1. 4H-SiC in P63mc, B on C's site next to a vacancy of Si, on the hexagonal site of Si and the quasi-cubic site of C, net spin 1 μB at charge 0 and 2 μB at charge -1, in a metastable form at charge 0: DFT-HSE06 (remark: the same atoms are lower as another defect; may be a broken-symmetry spin state; such energies were too low in their lab check) Eem^vert (e⁻ capture, initial q = 0) 1.80 eV, vertical absorption energy for exciting an electron from the defect at charge -1 to the conduction band 2.33 eV, vertical emission energy for radiative capture of a hole by the defect in charge state -1 0.81 eV, optical ionization energy (vertical) for hole detrapping from charge 0 1.34 eV
2. otherwise H-covered Si(110), band of the Si-H stretch of SiH bonded to three Si (2 modes per cell) beside the reacting site before the step PH3(g) → PH2* + H* (at two bonded surface atoms (bare Si and bare Si)), 1.3 nm² cell: DFT-PBEsol (remark: not checked against measurements; rough, from few k-points) per-cell infrared absorption intensity summed over x and y in the surface plane 160 km/mol
3. a-InGaO (In:Ga = 1:2), O atom (bonded to 1 In and 2 Ga; 2.98 Å from the defect) at interstitial H (charge -1; as H on metal; nearest metals Ga at 1.6 Å, In at 2.1 Å, Ga at 2.8 Å, Ga at 2.8 Å and Ga at 2.8 Å): DFT-r2SCAN (remark: such values missed their lab check; a learned potential made the glass; usually not the lowest form at this charge) ¹⁷O quadrupolar coupling constant C_Q 5.51 MHz, quadrupolar asymmetry parameter ηQ 0.22
4. a-GaZnO (Ga:Zn = 2:1), O atom (neighbours Ga at 1.84 Å (which has 4 O), Ga at 1.87 Å (4 O), Ga at 1.88 Å (4 O)), defect-free, melt-quenched sample 1, broadened by 1 eV, energy scale aligned to the experimental peak of ZnO: r2SCAN with a full core hole (remark: not checked against measurements; a learned potential made the glass) absolute height of the 1st of 3 peaks in the oxygen K-edge absorption spectrum 1.38 Mb, oxygen K-edge photoabsorption cross section at peak 2 of 3 1.14 Mb, O K-edge XAS peak height (absolute cross section, 3rd of 3 peaks) 0.47 Mb
5. reaction Al(N(CH3)2)(C2H5)* → Al(N(CH3)2)* + C2H5* on Al-terminated D023-ZrAl3(110): rev-vdW-DF2 Al-C bond length in the transition state (breaking bond) 2.62 angstrom, transition-state imaginary-mode wavenumber with immobile slab atoms, sign dropped 70 cm^-1, net Bader charge of the adsorbate at the transition state -1.06 e, ZPVE correction to the forward barrier height -0.05 eV
6. α-aluminum oxide, Ge_Al–C_Al pair, charge +1, spin 1/2, about C3 symmetry, nucleus: Ge with 6 O at 1.85 to 1.93 Å, part of the defect, 3.6 Å from the atom with the most spin: DD-PBE0 on HSE06 geometries (remark: the isotropic part lacks core polarization) isotropic ⁷³Ge hyperfine constant -0.39 MHz, ⁷³Ge dipolar hyperfine constant T (A∥ = a_iso + 2T) -0.04 MHz
7. gaseous Ru(C2H4), name: (ethylene)ruthenium: binary-encounter-Bethe (BEB) theory on G0W0 levels//ωB97X-D3(BJ) (remark: not checked against measurements) total electron-impact ionization cross section at 50 eV 14.7 Å², total electron-impact ionization cross section at 70 eV 15.0 Å², total electron-impact ionization cross section at 100 eV 14.4 Å², total electron-impact ionization cross section at 200 eV 11.2 Å², total electron-impact ionization cross section at 500 eV 6.55 Å², total electron-impact ionization cross section at 1000 eV 3.96 Å²
8. extra Y atom in PSG with P:Si = 1:8, defect charge +2, EF at mid-gap, mean over cells (lowest-energy site in each): PBEsol on r2SCAN geometries (remark: not checked against measurements; the glass is a bond-switching model; charge or spin leaves the guest in some cells; an electronic state is unsure) solution energy referenced to bulk Y -0.77 eV, E_sol vs. isolated Y atom -5.39 eV
9. Rh(C2H4)2Cp adsorbed on Rh(211) precovered with 7.3 CO per nm², surface cell area 1.78 nm²: optB88-vdW//rev-vdW-DF2 (remark: the same calculation in rev-vdW-DF2 missed its lab check on clean surfaces) formation energy (against Rh(C2H4)2Cp(g)) -1.48 eV, shift in adsorption energy vs. the clean surface (positive if weaker) 1.43 eV
10. Re_W in a-Ni55W45, averaged over sites: DFT-r2SCAN (remark: not checked against measurements; a learned potential made the glass; only 1 site gave a value) substitution energy relative to bulk Re and bulk W -0.12 eV
11. bare HfO2(-111) in the monoclinic phase, reaction InMe3 → InMe2* + Me* (dissociative adsorption), 1.31 nm² supercell: RPBE//r2SCAN+rVV10 (remark: r2SCAN+rVV10 missed its lab check on barriers; the saddle may be that of another motion) activation energy Ea measured from the adsorbed state 0.09 eV, E(TS) − E(separated reactants) 0.09 eV, reverse barrier height 0.00 eV
12. substitutional Zr on the Si site near the interface of orthorhombic Hf0.5Zr0.5O2(100) on amorphous SiO2, 2.0 Å deep in the a-SiO2 layer measured from interface 1, bonded to 4 O: DFT-r2SCAN (remark: one site in one model; shallow levels aren't counted) stable charge across the gap of orthorhombic Hf0.5Zr0.5O2 0.00 e
13. gaseous V(SiMe3)Cl3, name: trichloro(trimethylsilyl)vanadium: binary-encounter-Bethe (BEB) theory on G0W0 levels//ωB97X-D3(BJ) (remark: not checked against measurements) total electron-impact ionization cross section at 70 eV 27.0 Å², total electron-impact ionization cross section at 100 eV 26.0 Å², total electron-impact ionization cross section at 200 eV 20.3 Å², total electron-impact ionization cross section at 500 eV 11.8 Å², total electron-impact ionization cross section at 1000 eV 7.09 Å²
14. α-cristobalite SiO2(101) at a hydroxyl coverage of 4.9 nm⁻² (one OH per silanol Si), reaction O-H* + Si2Cl6 + NH3 → O-Si(SiCl3)Cl2* + NH3·HCl (first ligand exchange; SiCl3 = trichlorosilyl), 1.63 nm² supercell: rev-vdW-DF2//r2SCAN+rVV10 (remark: not checked against measurements) Eco-ads (both molecules, before reaction), negative if bound -1.33 eV
15. bare C54-TiSi2(001), C atom (in C6O5W; bonded to O and W; C-O 1.15 Å, C-W 2.00 Å; one of 2 alike) of reacted W(CO)6 (split into C6O5W (on Si and Ti) and O (on Si and Ti)), coverage 0.64 per nm²: r2SCAN on r2SCAN+rVV10 geometries (remark: the thin slab distorts; the surface is metastable, as it has a lower form; other products may be lower) C Bader charge (ground state) 0.83 e, initial-state C 1s CLS range over like atoms (max − min) 0.14 eV
16. Mo (molybdenum) in Im-3m, dissolved Bi: optB86b-vdW on r2SCAN geometries (remark: the same calculation in r2SCAN missed its lab check on differences between solutes) equilibrium activation enthalpy of vacancy-assisted diffusion, with its most stable site as the zero of energy 3.75 eV
17. InGaZnO4 in a low-density amorphous state at 5.24 g/cm³, O vacancy holding one H (charge 0; as H on metal; the missing O was bonded to 2 Ga and 1 Zn; nearest metals Ga at 2.1 Å, Ga at 2.5 Å, Zn at 2.7 Å, Ga at 3.4 Å and In at 3.4 Å): DFT-r2SCAN (remark: not checked against measurements; a learned potential made the glass; this form is never the stable one in HSE06) root-mean-square width of the entire electron spin resonance spectrum arising from indium, gallium and hydrogen hyperfine interactions 134.3 mT, standard deviation of the complete electron paramagnetic resonance line shape from hyperfine coupling to all indium, gallium and hydrogen nuclei but the single largest contributor 13.2 mT, spin PR (fraction of the ~170-atom supercell) 0.021
18. SiH3SiH2 adsorbed on Si-terminated Mo3Si(110) precovered with 8.9 Cl per nm², 1.35 nm² cell: optB88-vdW//rev-vdW-DF2 (remark: the same calculation in rev-vdW-DF2 missed its lab check on clean surfaces; the layer rearranges into a higher form than its reference, and a lower one may exist; an adsorbate has partly split) shift in adsorption energy vs. the clean surface (positive if weaker) 2.38 eV
19. a-InGaZnO (In:Ga:Zn = 5:1:3), O atom (bonded to 2 In and 2 Zn; 4.00 Å from the defect) at interstitial H (charge +1; as a hydroxyl; nearest metals In at 2.6 Å, In at 2.6 Å, In at 2.7 Å, In at 2.7 Å and In at 2.8 Å): LAK on r2SCAN geometries (remark: such values missed their lab check; a learned potential made the glass) ¹⁷O quadrupolar coupling constant C_Q 2.03 MHz
20. O vacancy with one H inside, in amorphous InZnO (cation ratio In:Zn = 1:3), total charge -1, r(H–Zn) = 1.64 Å, r(H–In) = 2.07 Å, r(H···O) = 2.49 Å to the nearest O: DFT-r2SCAN (remark: a learned potential made the glass; this method's wavenumbers just missed their lab check) highest hydrogen mode frequency, harmonic 1465 cm^-1, net atomic charge of H from Bader analysis -0.48 e
21. uncharged 180° domain wall in an SnS-type monolayer of Pb2STe (Pb and S above, Pb and Te below), started on a row with a lower metal, two walls per 6 cells: DFT (LDA) (remark: not checked against measurements; the wall may be at a saddle, and functionals differ widely) domain wall energy (negative if stripe domains are favored) 13.44 meV/Å, polar displacement ratio u_max/u0 (peak between walls over uniform layer) 1.02
22. SiHCl3(ads) → SiCl3(ads) + H(ads) on MoSi2(112) (tetragonal, Si termination, F precoverage 14.5 nm⁻²), surface cell area 1.24 nm²: r2SCAN+rVV10//rev-vdW-DF2 (remark: the same calculation in rev-vdW-DF2 missed its lab check on clean surfaces' barriers; the surface itself rearranges; the layer has a lower arrangement that the search missed; the layer rearranges into a higher form than its reference, and a lower one may exist; may include a further rebuilding of the surface) activation barrier relative to the adsorbed reactant 1.65 eV
23. clean Ru(0001), band of the W-C stretch of C bonded to O, Ru and W (mixed with the skeletal bend at C bonded to O and W; skeletal bend at W bonded to four C and four Ru; 2 modes per cell) at the reacting site after the step W(CO)5* → W(CO)4* + CO* (earlier: W(CO)6 dissociates at its bond to CO), cell area 1.0 nm²: DFT-PBEsol (remark: such values missed their lab check in r2SCAN+rVV10; the product may have lower forms) harmonic band position averaged over modes with intensities as weights 468 cm^-1
24. TiCl* decomposition into Ti* and Cl* on the Al-terminated (110) surface of Al3Ti precovered with 5.7 Al(CH3) species per nm², surface cell area 1.4 nm²: harmonic transition-state theory on optB88-vdW//rev-vdW-DF2 (remark: the same calculation in rev-vdW-DF2 missed its lab check on clean surfaces' barriers; the layer has a lower arrangement that the search missed; the search may have missed a lower arrangement of the layer; no saddle, and the path may rise further) log10(kf/s⁻¹) at 200 °C 1.9, log10(kf/s⁻¹) at 300 °C 3.7, log10(kf/s⁻¹) at 400 °C 5.1